Calculated properties

CuAu-type NbIr (101)/trigonal hafnium diselenide (0001) stack
functional: r2SCAN+rVV10
minimum atom–atom distance between film and substrate: 2.52 angstrom
interface dipole Δ: -0.64 eV

crystalline Ru3Pd on amorphous ZrO2 with 4.5 O/nm² between them
functional: r2SCAN with HSE06 band edges
remark: a learned potential made the glass; doubtful
φ_Bp: 2.846 eV

C49-TiSi2 deposited on N-terminated diamond (111)
functional: r²SCAN
interface energy E_int: 4.18 J m-2

zinc-blende silver iodide (110)/tetragonal InGaSb2 (100) [zincblende (110)] stack, lattice match 3
functional: r2SCAN+rVV10
interface separation work (W_sep): 0.33 J m-2
d_min across the interface: 2.67 angstrom
interface dipole Δ: 0.74 eV